When trigonal Hf1 Nb2 P3 S1 Ta1 [P3m1, No. 156] is calculated with r2SCAN, the density is 8.54 g/cm^3, the energy relative to competing phases is 48 meV per atom, the cohesive energy of the solid is 6.22 eV atom⁻¹ and the electronic DOS g(E_F) is 0.18 per eV per atom. When orthorhombic B8 C4 Sc1 Ti3 V4 W4 [Pmm2, No. 25] is calculated with r2SCAN, the density is 8.67 g/cm^3, the energy relative to competing phases is 39 meV per atom, the cohesive energy of the solid is 6.93 eV atom⁻¹ and the electronic DOS g(E_F) is 0.36 per eV per atom. When orthorhombic As1 Rh1 Ti1 [Pnma, No. 62] is calculated with r2SCAN, the density is 8.36 g/cm^3, the energy relative to competing phases is 53 meV per atom, the cohesive energy of the solid is 5.29 eV atom⁻¹ and the electronic DOS g(E_F) is 0.14 per eV per atom. We ran r2SCAN on orthorhombic chromium monoboride and found that its density is 6.31 g/cm^3, its energy relative to competing phases is 7 meV per atom, its cohesive energy of the solid is 5.26 eV atom⁻¹ and its electronic DOS g(E_F) is 0.53 per eV per atom. In the lab, it shows a density of 6.11 g/cm³ (orthorhombic, theoretical density). We ran r2SCAN on monoclinic Bi1 La1 O12 Ta2 Y2 [C2/c, No. 15] and found that its density is 7.59 g/cm^3, its energy relative to competing phases is 33 meV per atom and its cohesive energy of the solid is 6.65 eV atom⁻¹. We ran r2SCAN on hexagonal Fe3 Ge1 Mn2 [P63/mmc, No. 194] and found that its density is 7.32 g/cm^3, its energy relative to competing phases is 77 meV per atom, its cohesive energy of the solid is 4.08 eV atom⁻¹ and its electronic DOS g(E_F) is 0.51 per eV per atom. We ran r2SCAN on tetragonal Al1 Co4 Fe5 [P4/mmm, No. 123] and found that its density is 7.71 g/cm^3, its energy relative to competing phases is 63 meV per atom, its cohesive energy of the solid is 4.78 eV atom⁻¹ and its electronic DOS g(E_F) is 0.41 per eV per atom. We ran r2SCAN on hexagonal B2 O1 Sc2 [P63/mmc, No. 194] and found that its density is 4.07 g/cm^3, its energy relative to competing phases is 18 meV per atom, its cohesive energy of the solid is 6.51 eV atom⁻¹ and its electronic DOS g(E_F) is 0.28 per eV per atom. When YBiHf2O8 [P1] is calculated with r2SCAN, the density is 8.63 g/cm^3, the energy relative to competing phases is 30 meV per atom and the cohesive energy of the solid is 6.46 eV atom⁻¹. We ran r2SCAN on rhombohedral Al3 Nd2 Pt1 [R-3m, No. 166] and found that its density is 7.66 g/cm^3, its energy relative to competing phases is 48 meV per atom and its electronic DOS g(E_F) is 0.47 per eV per atom. When cubic C1 Ga2 V4 [Fd-3m, No. 227] is calculated with r2SCAN, the density is 6.86 g/cm^3, the energy relative to competing phases is 94 meV per atom, the cohesive energy of the solid is 4.92 eV atom⁻¹ and the electronic DOS g(E_F) is 0.30 per eV per atom. When orthorhombic Ge1 O4 Pb1 [Pbcn, No. 60] is calculated with r2SCAN, the density is 8.27 g/cm^3, the energy relative to competing phases is -12 meV per atom and the cohesive energy of the solid is 4.42 eV atom⁻¹. When alpha-zirconium monosilicide [Pnma, No. 62] is calculated with r2SCAN, the density is 5.61 g/cm^3, the energy relative to competing phases is -102 meV per atom, the cohesive energy of the solid is 6.16 eV atom⁻¹ and the electronic DOS g(E_F) is 0.22 per eV per atom. In the lab, ZrSi (Pnma) shows a density of 5.56 g/cm³ (B27 orthorhombic). We ran r2SCAN on Zr3ZnO [Pm-3m] and found that its density is 6.85 g/cm^3, its cohesive energy of the solid is 5.45 eV atom⁻¹ and its electronic DOS g(E_F) is 0.881 per eV per atom. We ran r2SCAN on zinc-blende ZnS and found that its density is 4.13 g/cm^3, its energy relative to competing phases is -599 meV per atom and its cohesive energy of the solid is 3.19 eV atom⁻¹. Experiment gives it a density of 4.088 g/cm³ (sphalerite, at STP) and a cohesive energy of 609 kJ/mol (zinc blende). When tetragonal C6 F2 Li1 Ta6 [P-4m2, No. 115] is calculated with r2SCAN, the density is 11.75 g/cm^3, the energy relative to competing phases is 44 meV per atom, the cohesive energy of the solid is 7.65 eV atom⁻¹ and the electronic DOS g(E_F) is 0.19 per eV per atom.